DFT results

Task: estimate the PBEsol ΔSCF on r²SCAN+rVV10 geometries result for a C atom (bonded to H, 2 C and Sr; one of 10 alike) of intact adsorbed SrCp2 on silanol-terminated SiO₂ (α-cristobalite, (101) face) with 4.9 single ≡Si–OH sites per nm² (surface concentration Γ = 0.61 nm⁻²) (remark: not checked against measurements).
Answer: core-level C 1s binding-energy shift (relative to C bonded to H, 2 C and Sr in gaseous SrCp2) -1.17 eV

Task: estimate the HSE06 ΔSCF on r²SCAN+rVV10 geometries result for a C atom (in C13H17Hf; bonded to H, 2 C and Hf; one of 8 alike) of the adsorbed product of the step O-H* + Hf(MeCp)2Me(OMe) → O-Hf(MeCp)2Me* + MeOH on HfO₂(1̄11) (monoclinic, hydroxylated, 2.3 terminal OH nm⁻² + 2.3 bridging OH nm⁻²) (surface concentration Γ = 0.76 nm⁻²) (remark: not checked against measurements; the product may have lower forms).
Answer: core-level C 1s binding-energy shift (relative to C bonded to H, 2 C and Hf in gaseous Hf(MeCp)2Me(OMe), a mean over 4 such atoms) -0.25 eV